Computed values

optB88-vdW//rev-vdW-DF2 run on reaction RuO(EtCp)* → Ru(EtCp)* + O* on Ru(10-15) (remark: this method puts whole depositions too far uphill) finished: reaction energy (each species adsorbed separately) = -0.93 eV
RPBE//rev-vdW-DF2 run on reaction Rh(cod)(Cp)* → Rh(cyclo[CH2CH2CHCHCH2CHCHCH])(Cp)* + H* on Rh(211), cod: 1,5-cyclooctadiene (remark: this method puts whole depositions too far uphill) finished: reaction energy (each species adsorbed separately) = -1.42 eV
optB88-vdW//r2SCAN+rVV10 run on clean Mo(110) surface, reaction MoO2Cl2 → MoO2Cl* + Cl* at a full inhibitor layer of benzaldehyde (bound by benzaldehyde → C7H5O* + ½ H2; 2.0 per nm²), less one molecule per cell,, 1.54 nm² cell (remark: not checked against measurements) finished: reaction energy (from the separated reactants to the adsorbed products) = -4.46 eV
r2SCAN+rVV10 run on a-SiO2 with a surface OH coverage of 4.1 per nm², reaction [C4H12NSi]* + Ru(cymene)(chd) → [C4H12NSi]Ru(cymene)* + chd (Ru(cymene)(chd) = (1,3-cyclohexadiene)(p-cymene)ruthenium) at a full inhibitor layer of bis(dimethylamino)dimethylsilane (bound by SiMe2(NMe2)2 + H* → SiC4H12N* + C2H7N; 2.1 per nm²), 1.45 nm² cell (remark: not checked against measurements; a spectator ligand has slipped on or left its metal; one patch of a glass that a learned potential made; the slab has a lower form) finished: reaction energy (from the separated reactants to the separated products) = 2.65 eV
r2SCAN+rVV10//rev-vdW-DF2 run on conversion of adsorbed Ir(CH2CHCH2)2 and adsorbed hydrogen into adsorbed Ir(CH2CHCH2) and adsorbed CH3CHCH2 on Ir(111) (remark: this method puts whole depositions too far uphill) finished: reaction energy (each species adsorbed separately) = 0.34 eV
rev-vdW-DF2//r2SCAN+rVV10 run on a-Si3N4 with 4.3 NH2/nm² and 4.3 NH/nm², reaction [C5HF6O2]* + MoCl5 → Cl* + [C5HF6O2]MoCl4 at a full inhibitor layer of hexafluoroacetylacetone (enol) (bound by Hhfac + NH2* → C5HO2F6* + NH3; 1.7 per nm²), less one molecule per cell,, 1.16 nm² cell (remark: not checked against measurements; its edge-sharing tetrahedra may be unusually reactive; one patch of a glass that a learned potential made; other bonds change too; the slab has a lower form) finished: reaction energy (from the separated reactants to the adsorbed products) = -1.14 eV, reaction energy (from the separated reactants to the separated products) = -0.29 eV
rev-vdW-DF2//r2SCAN+rVV10 run on amorphous MoO3 with 4.1 OH per nm² (a model of molybdenum's native oxide), reaction O-[C3H9Si]* + Hf(NMe2)4 → O-Hf(NMe2)3* + [C3H9Si]NMe2 (Hf(NMe2)4 = tetrakis(dimethylamido)hafnium) at a full inhibitor layer of (dimethylamino)trimethylsilane (bound by SiMe3(NMe2) + H* → SiC3H9* + C2H7N; 2.7 per nm²), less one molecule per cell,, 1.46 nm² cell (remark: not checked against measurements; a structure isn't fully relaxed; may be too low, as electrons probably enter the slab's coarsely sampled conduction band; one patch of a glass that a learned potential made) finished: reaction energy (from the separated reactants to the separated products) = -0.16 eV